First-principles data

We ran r²SCAN on Ag2 Mg3 Zn1 (Cmmm, orthorhombic) and found that its plasma frequency is 7.74 eV, its rms Fermi velocity is 12.4 ×10⁵ m/s, its resistivity times mean free path is 10.5 ×10⁻¹⁶ Ω m², its lowest plasma frequency is 7.58 eV, its highest plasma frequency is 8.03 eV and its resistivity times mean free path along best axis is 9.85 ×10⁻¹⁶ Ω m².